Calculated properties

Q: What does HSE06 give for CmPt2 [Fd-3m] (at 3 GPa)?
A: The volume is 18.7 Å³ per atom.

Q: What does r2SCAN give for Cu2NiTi [P2_1/m, #11] (-1% biaxial strain in the (001) plane)?
A: The volume is 12.2 Å³ per atom.